Simulation summary

According to PBEsol (partly with r2SCAN force constants) + T-matrix and Boltzmann transport, a Sn atom occupying a C lattice site in 4H-SiC (polytype 4H, site C_h, charge state 0, N_def = 1E20 cm^-3) (remark: the same calculation in r2SCAN missed its lab check; from a small supercell, whose images affect the defect strongly) has a mean phonon-defect scattering rate from the force-constant change alone (2 THz) of 0.16 ns⁻¹, a mean phonon-defect scattering rate from the force-constant change alone (3 THz) of 0.85 ns⁻¹, a mean phonon-defect scattering rate from the force-constant change alone (4 THz) of 3.1 ns⁻¹, a mean phonon-defect scattering rate from the force-constant change alone (6 THz) of 42 ns⁻¹, a mean phonon-defect scattering rate from the force-constant change alone (8 THz) of 170 ns⁻¹ and a mean phonon-defect scattering rate from the force-constant change alone (12 THz) of 99 ns⁻¹.